DFT results

We ran PBEsol on Hf3Zr3Al2N2 [#38] and found that its density of states within about 0.4 eV of the Fermi level is 0.546 states/eV per atom.

When the neutral V_Ni defect in NiAl2 [#164] (27-atom cell) is calculated with PBEsol, the density of states within about 0.4 eV of the Fermi level is 0.463 states/eV per atom.

When the neutral Nb_i defect in BaPbNb2O6 [#123] (30-atom cell) is calculated with r2SCAN, the density of states within about 0.4 eV of the Fermi level is 0.289 states/eV per atom.

When Co4AlGa3 [#229] is calculated with LDA, the density of states within about 0.4 eV of the Fermi level is 0.515 states/eV per atom and the energy of mixing from CoGa and CoAl in the Pm-3m structure is -2.929 meV/atom.